DFT results

AsSeCl in P63mc, freestanding sheet, 1 layer
functional: r2SCAN+D4
cleavage energy: 0.27 J/m2

Au4InGa2 in R-3m, (10-11) surface, 3.6 Å film
functional: DFT (r2SCAN)
work function: 4.48 eV

NaSe in P3m1
functional: DFT (r2SCAN)
lattice constant a: 9.314 Å
lattice constant c: 10.76 Å

ordered SnS0.25Se1.75 in Cm
functional: PET-OMat-S+D3(BJ) (machine-learned potential)
energy of formation: -0.40 eV/atom